DFT results

We ran r²SCAN on a Zn atom (bonded to 3 O and 1 H; to 4 O without the defect; 1.88 Å from the defect) at an O vacancy holding two H (charge 0; as two H on metals; the missing O was bonded to 2 In, 1 Ga and 1 Zn; nearest metals In at 2.0 Å, Ga at 2.3 Å, In at 2.5 Å, Zn at 2.5 Å and Zn at 3.4 Å) in amorphous InGaZnO4 with a low mass density of 4.75 g cm⁻³ (remark: such values missed their lab check; a learned potential made the glass) and found that its ⁶⁷Zn quadrupole coupling constant (C_Q) is 31.2 MHz and its asymmetry parameter η of the electric field gradient tensor is 0.68.

We ran LAK on r²SCAN geometries on a Zn atom (bonded to 4 O at 1.90 to 2.08 Å) in non-crystalline In–Ga–Zn oxide with [In]:[Ga]:[Zn] = 1:1:4 (quenched sample no. 3, free of defects) (remark: such values missed their lab check; a learned potential made the glass) and found that its ⁶⁷Zn quadrupole coupling constant (C_Q) is 21.1 MHz.

When a Zn atom (bonded to 4 O at 1.97 to 2.00 Å) (the lower in coupling of 2 such) in amorphous In-Zn oxide (In:Zn = 1:3) (defect-free, quenched sample 1) is calculated with r²SCAN (remark: such values missed their lab check; a learned potential made the glass; the sign means little, as η is near 1), the ⁶⁷Zn quadrupole coupling constant (C_Q) is -14.9 MHz and the asymmetry parameter η of the electric field gradient tensor is 0.94.